First-principles data

Task: estimate the LAK on r2SCAN+rVV10 geometries result for 2H-WSe2 (P63/mmc) with Zr on 4.17% of the W sites (6.7×10²⁰ cm⁻³) (bulk layered crystal, periodic array of neutral dopants, at the undoped r2SCAN+rVV10 lattice, no spin-orbit coupling) (remark: not checked against measurements).
Answer: energy of the conduction valley at 0.25 along K→H above the CBM, undoped host 0.262 eV, change upon doping in the energy offset from the CBM of the conduction valley at fractional position 0.25 on the path from K to H 0.022 eV, energy depth of the K valence valley under the valence band edge, undoped host 0.222 eV and doping-induced change in the K valence valley depth beneath the valence band top -0.038 eV

Q: What does TASK on r2SCAN+rVV10 geometries give for Sb-substituted 2H-MoSe₂ (P63/mmc, 1% of Se replaced, N_Sb = 3.2×10²⁰ cm⁻³) (layered bulk, neutral dopants in a periodic supercell, undoped r2SCAN+rVV10 lattice parameters, without SOC) (remark: not checked against measurements)?
A: The energy of the conduction valley at 0.25 along K→H above the CBM, undoped host is 0.032 eV, the change upon doping in the energy offset from the CBM of the conduction valley at fractional position 0.25 on the path from K to H is 0.011 eV, the energy depth of the K valence valley under the valence band edge, undoped host is 0.330 eV and the doping-induced change in the K valence valley depth beneath the valence band top is -0.079 eV.